Within r²SCAN, the coincidence interface of Al3Sc(111) with O-terminated α-quartz SiO2(0001) (3:4 surface unit cells, twist angle 30°, in-plane strain in SiO2 of 1.7% and 1.7%) (remark: an idealized interface; the partner has distorted; a lower structure may exist) is found to have a smallest cross-interface Al-O distance of 1.75 angstrom, a smallest cross-interface Al-Si distance of 2.98 angstrom, a smallest cross-interface Sc-O distance of 2.05 angstrom and a smallest cross-interface Sc-Si distance of 3.06 angstrom.